compound	space group	case	method	remark	result
ordered Si3.5Ge1.5C2	#160	-	DFT (r2SCAN)	-	density of states N(E) averaged over approximately E_F ± 0.4 eV 0.208 states/eV per atom
WO2	P21/c	on the lattice of HfO2	DFT (r2SCAN)	-	density of states N(E) averaged over approximately E_F ± 0.4 eV 0.734 states/eV per atom
Hf2TiWO8	#47	uniaxial strain ∥ [100]: +0.8%	DFT (PBEsol)	-	density of states N(E) averaged over approximately E_F ± 0.4 eV 0.372 states/eV per atom; spin polarization around the Fermi energy 22.79 %; maximum atom-resolved spin moment 0.589 μ_B; strain-induced change in total energy 0.706 meV atom⁻¹; uniaxial stress σ (positive in tension) 2.636 GPa
Hf3Ni2Si3	#63	+3.6% (100) biaxial strain, out-of-plane dimension fixed	DFT (PBEsol)	-	density of states N(E) averaged over approximately E_F ± 0.4 eV 0.519 states/eV per atom; strain-induced change in total energy 44.86 meV atom⁻¹; average in-plane normal stress (+ tensile, − compressive) 12.51 GPa
Ni4Sb3S5	#146	-	SCAN	-	density of states N(E) averaged over approximately E_F ± 0.4 eV 0.518 states/eV per atom
WTiRu2O8	#10	uniaxial strain ∥ [001]: +1.5%	DFT (PBEsol)	-	density of states N(E) averaged over approximately E_F ± 0.4 eV 0.514 states/eV per atom; strain-induced change in total energy 0.945 meV atom⁻¹; uniaxial stress σ (positive in tension) 2.024 GPa
Nd2CuO4-type La2PdO4	-	-	DFT (PBE)	doubtful	density of states N(E) averaged over approximately E_F ± 0.4 eV 0.208 states/eV per atom
BiVS4	#187	ferromagnetic order	MS2	-	density of states N(E) averaged over approximately E_F ± 0.4 eV 0.545 states/eV per atom; spin polarization around the Fermi energy 17.44 %; maximum atom-resolved spin moment 1.117 μ_B
LaSi2	#213	-	DFT (r2SCAN)	-	density of states N(E) averaged over approximately E_F ± 0.4 eV 0.681 states/eV per atom
LuCo4B	P6/mmm	no spin	DFT (PBEsol)	-	density of states N(E) averaged over approximately E_F ± 0.4 eV 1.411 states/eV per atom; energy difference ΔE relative to the calculation started from ferromagnetic (FM) order 33.33 meV per Co atom
TaNbVN3	#156	6 GPa	DFT (PBE)	-	density of states N(E) averaged over approximately E_F ± 0.4 eV 0.296 states/eV per atom
Pb3VN3	#63	-	WC	-	density of states N(E) averaged over approximately E_F ± 0.4 eV 0.320 states/eV per atom
MnFePtNi9	#99	-2.4% biaxial strain parallel to (110)	DFT (PBEsol)	-	density of states N(E) averaged over approximately E_F ± 0.4 eV 1.099 states/eV per atom; spin polarization around the Fermi energy -34.20 %; maximum atom-resolved spin moment 3.016 μ_B; strain-induced change in total energy 18.93 meV atom⁻¹; average in-plane normal stress (+ tensile, − compressive) -11.15 GPa
SnReS2Se2	#156	-3% (0001) biaxial strain, out-of-plane dimension fixed	DFT-LDA	-	density of states N(E) averaged over approximately E_F ± 0.4 eV 0.533 states/eV per atom
ThCo3	#166	+0.5% biaxial strain parallel to (0001)	DFT (PBEsol)	-	density of states N(E) averaged over approximately E_F ± 0.4 eV 1.462 states/eV per atom; spin polarization around the Fermi energy -14.09 %; maximum atom-resolved spin moment 0.570 μ_B; strain-induced change in total energy 0.720 meV atom⁻¹; average in-plane normal stress (+ tensile, − compressive) 1.491 GPa
NbSn2	#70	uniaxial strain ∥ [001]: -1.2%	DFT (r2SCAN)	-	density of states N(E) averaged over approximately E_F ± 0.4 eV 0.477 states/eV per atom
Ni3Au4	#8	ferromagnetic order	WC	-	density of states N(E) averaged over approximately E_F ± 0.4 eV 1.128 states/eV per atom; spin polarization around the Fermi energy -43.78 %; maximum atom-resolved spin moment 0.528 μ_B
Ti3AlC2 MAX phase	-	uniaxial strain ∥ [11-20]: +3%	DFT (PBE)	-	density of states N(E) averaged over approximately E_F ± 0.4 eV 0.327 states/eV per atom; strain-induced change in total energy 10.89 meV atom⁻¹; uniaxial stress σ (positive in tension) 9.003 GPa
Pb3HfNb2O9	#65	-	DFT-LDA	-	density of states N(E) averaged over approximately E_F ± 0.4 eV 0.302 states/eV per atom
ScCoSi	Pnma	-	LDA (VWN)	-	density of states N(E) averaged over approximately E_F ± 0.4 eV 0.601 states/eV per atom
orthorhombic WTe2	-	uniaxial strain ∥ [010]: -2%	DFT (PBE)	-	density of states N(E) averaged over approximately E_F ± 0.4 eV 0.260 states/eV per atom
TaSi3C4	#156	-	revPBE	-	density of states N(E) averaged over approximately E_F ± 0.4 eV 0.152 states/eV per atom
TaHf7Si8	Pmmm	-	DFT (PBE)	-	density of states N(E) averaged over approximately E_F ± 0.4 eV 0.502 states/eV per atom
Ta2NbC3	#187	-3% [0001] uniaxial strain, lateral dimensions fixed	r²SCAN+rVV10	-	density of states N(E) averaged over approximately E_F ± 0.4 eV 0.387 states/eV per atom
CdZnSn2Sb4	#39	-	DFT (PBE)	-	density of states N(E) averaged over approximately E_F ± 0.4 eV 0.141 states/eV per atom; ΔE vs. I-4 order 16.93 meV atom⁻¹
HfVO4	#14	-	DFT (PBE)	-	density of states N(E) averaged over approximately E_F ± 0.4 eV 0.413 states/eV per atom; maximum atom-resolved spin moment 0.996 μ_B
SbB5N6	#156	-	DFT (PBE)	-	density of states N(E) averaged over approximately E_F ± 0.4 eV 0.146 states/eV per atom
W2MoN3	#156	-	r²SCAN+rVV10	-	density of states N(E) averaged over approximately E_F ± 0.4 eV 0.664 states/eV per atom
WMo	Cmmm	-	revTPSS	-	density of states N(E) averaged over approximately E_F ± 0.4 eV 0.559 states/eV per atom
HfZr3Se8	Cmmm	-	DFT-LDA	-	density of states N(E) averaged over approximately E_F ± 0.4 eV 0.693 states/eV per atom
NaSn2	Fd-3m	-	PW91	doubtful	density of states N(E) averaged over approximately E_F ± 0.4 eV 0.566 states/eV per atom
Ta3Si3C5	#8	+1% biaxial strain parallel to (001)	PW91	-	density of states N(E) averaged over approximately E_F ± 0.4 eV 0.199 states/eV per atom